Simulation summary

monoclinic ZrO2 (P21/c, #14), Si_Zr, total spin moment of 1 μB in the +1 charge state and 0 μB in the 0 charge state, with a metastable structure in the +1 charge state by DD-r²SCAN -> total mass-weighted distortion ΔQ (+1/0) 2.57 amu^½ Å, ΔR_max between charge states +1 and 0 0.21 Å
m-HfO2, S_O, 3-fold Hf-coordinated O site, mean distance 2.08 Å, total magnetic moment 1 μB for q = +5 and 0 μB for q = +4 by HSE (remark: it has rearranged away from the named sites; one charge is never the lowest (negative U); the same atoms are lower as another defect; an unsure charge correction) -> total mass-weighted distortion ΔQ (+5/+4) 4.30 amu^½ Å, ΔR_max between charge states +5 and +4 0.33 Å
β-Ga2O3 (C2/m, #12), Ag_Ga, 6-fold O-coordinated Ga site, mean distance 2.00 Å, total magnetic moment 0 μB for q = +2 and 1 μB for q = +1 by HSE -> total mass-weighted distortion ΔQ (+2/+1) 1.90 amu^½ Å, ΔR_max between charge states +2 and +1 0.21 Å
beta-Si3N4, Si_N–Vac_N complex, at N sites with 3 Si neighbors (average 1.74 Å) and 3 Si neighbors (average 1.74 Å), spin moment 0 μB in the 0 charge state and 1 μB in the -1 charge state, with the 0 charge state in a metastable structure by HSE (remark: one charge is never the lowest (negative U)) -> total mass-weighted distortion ΔQ (0/-1) 2.09 amu^½ Å, ΔR_max between charge states 0 and -1 0.18 Å
α-Al2O3 (R-3c, #167), Hf_Al, total magnetic moment 0 μB for q = -1 and 1 μB for q = -2 by HISS -> total mass-weighted distortion ΔQ (-1/-2) 2.29 amu^½ Å, ΔR_max between charge states -1 and -2 0.20 Å
4H-SiC (P63mc, #186), Vac_C–Vac_Si complex, at the h site of Si and the k site of C, spin moment 1 μB in charge state +1 and 2 μB in charge state 0 by HSE (remark: the spin is unsure; may be a broken-symmetry spin state) -> total mass-weighted distortion ΔQ (+1/0) 0.73 amu^½ Å, ΔR_max between charge states +1 and 0 0.07 Å
α-Ge, S_Ge, total magnetic moment 0 μB for q = +2 and 1 μB for q = +1 by HISS -> total mass-weighted distortion ΔQ (+2/+1) 0.73 amu^½ Å, ΔR_max between charge states +2 and +1 0.02 Å
Si-I, Pt_Si–Sn_Si complex, total magnetic moment 0 μB for q = 0 and 1 μB for q = -1 by r²SCAN (remark: the spin is unsure) -> total mass-weighted distortion ΔQ (0/-1) 1.66 amu^½ Å, ΔR_max between charge states 0 and -1 0.08 Å
low quartz (SiO2), As_Si–Vac_O complex, total spin moment of 1 μB in the +2 charge state and 0 μB in the +1 charge state, with a metastable structure in the +1 charge state by r²SCAN (remark: it has rearranged away from the named sites; an unsure charge correction) -> total mass-weighted distortion ΔQ (+2/+1) 2.65 amu^½ Å, ΔR_max between charge states +2 and +1 0.18 Å
zincblende SiGe, W_Si, atomically ordered alloy, net magnetization 2 μB/cell (q = 0), 1 μB/cell (q = -1) by DD-r²SCAN (remark: the same atoms are lower as another defect; the spin is unsure) -> total mass-weighted distortion ΔQ (0/-1) 0.82 amu^½ Å, ΔR_max between charge states 0 and -1 0.04 Å
HfSiO4 (I41/amd, #141), P_Si, total magnetic moment 0 μB for q = +1 and 1 μB for q = 0 by HISS (remark: one charge is never the lowest (negative U)) -> total mass-weighted distortion ΔQ (+1/0) 3.56 amu^½ Å, ΔR_max between charge states +1 and 0 0.38 Å
hexagonal La2O3 (P-3m1), Mn on La's site, net spin 3 μB at charge +1 and 4 μB at charge 0, in a metastable form at charge +1 by HSE (remark: one charge is never the lowest (negative U); may be a broken-symmetry spin state) -> total mass-weighted distortion ΔQ (+1/0) 3.67 amu^½ Å, ΔR_max between charge states +1 and 0 0.20 Å
wurtzite GaN, Na_Ga, total magnetic moment 3 μB for q = +1 and 2 μB for q = 0 by DD-r²SCAN (remark: the spin is unsure) -> total mass-weighted distortion ΔQ (+1/0) 1.78 amu^½ Å, ΔR_max between charge states +1 and 0 0.12 Å
ZnGaInO4 (P2/m, #10), Vac_Ga–Vac_O complex, cation-ordered structure, O site coordinated by 2 Ga + 2 Zn (mean distance 1.99 Å), total magnetic moment 2 μB for q = +1 and 1 μB for q = 0 by HISS (remark: one charge is never the lowest (negative U)) -> total mass-weighted distortion ΔQ (+1/0) 3.73 amu^½ Å, ΔR_max between charge states +1 and 0 0.30 Å
twofold-coordinated O with a dangling bond (bonded to two Hf) near the a-HfO2/monolayer-WS2 interface, depth in a-HfO2 = 1.2 Å, relative to interface 1 by HSE06+D3(BJ) (remark: one site in one model; a metastable level; the glass itself may hold the carrier; this method missed its lab check; includes rebonding) -> mass-weighted distortion ΔQ (+1/0) 11.2 amu^½ Å
O vacancy in the near-interface region of amorphous SiO2 on a single MoS2 layer, a-SiO2 side, 1.8 Å from interface 1, site with 2 Si nearest neighbors by HSE06+D3(BJ) (remark: one site in one model; includes a wider rearrangement of the stack; not converged with the cell's size; this method missed its lab check; includes rebonding) -> mass-weighted distortion ΔQ (+2/0) 63.1 amu^½ Å
O DB back-bonded to one Si near SiO2/Si(001), structure model 3, depth in a-SiO2 = 5.4 Å, relative to interface 1 by HSE (remark: one site in one model; one charge is only metastable; this method missed its lab check) -> mass-weighted distortion ΔQ (0/-1) 2.4 amu^½ Å
Si2N2O (Cmc21, #36), Vac_O, total magnetic moment 1 μB for q = -1 and 0 μB for q = -2 by HISS -> total mass-weighted distortion ΔQ (-1/-2) 2.58 amu^½ Å, ΔR_max between charge states -1 and -2 0.29 Å
HfZrO4 (Pc), Ga on Hf's site, net spin 2 μB at charge +1 and 1 μB at charge 0, in a metastable form at charge 0 by HISS (remark: the same atoms are lower as another defect) -> total mass-weighted distortion ΔQ (+1/0) 3.62 amu^½ Å, ΔR_max between charge states +1 and 0 0.24 Å